DFT results

| Compound | Symmetry | Functional | Remark | Mixing energy relative to CdPbO$_2$ and MgPbO$_2$ in the P4mm structure [meV atom⁻¹] |
|---|---|---|---|---|
| Mg$_5$CdPb$_6$O$_{12}$ | I4mm | r2SCAN+rVV10 | doubtful: the cell and its end members may not have kept one structure | 23.63 |